| crystal | case | method | remark | result |
|---|---|---|---|---|
| Al(CH3CH(CH2)CH3)3Cl adsorbed on Al/Cu-terminated θ-CuAl2(101) | - | rev-vdW-DF2 | - | shortest interfacial Cl–Al bond, adsorbate Cl to surface Al 2.26 Å; longest Al–C bond in the adsorbed species 2.01 Å; max. C-C bond length (adsorbate) 1.54 Å; Al–Cl bond distance in the adsorbate 2.58 Å |
| Cl2 adsorbed on bare AlN(10-10) | coverage 1.08 per nm², intact | r²SCAN+rVV10 | at best metastable, as a reacted form is lower in r2SCAN+rVV10 | closest bonding distance of adsorbate Cl to surface Al 2.23 Å; largest change in Cl-Cl bond length on adsorption 0.254 Å |